hydroxylated α-cristobalite SiO2(101) (single silanols, 4.9 OH/nm²), band of the wag of OH2 bonded to La (mixed with the rock of OH2 bonded to La; one mode per cell) at the reacting site before the step La-O-H* + HfCl4 → La-O-HfCl3* + HCl (earlier: LaCp3 binds at O-H and loses Cp as CpH, then H2O replaces the grafted group's Cp with OH, releasing CpH (twice)), 1.6 nm² cell / rev-vdW-DF2 (remark: such values missed their lab check in r2SCAN+rVV10; other bonds also changed, which the equation doesn't show; less sure, as it couples to atoms that were held) / ω_harm: 608 cm⁻¹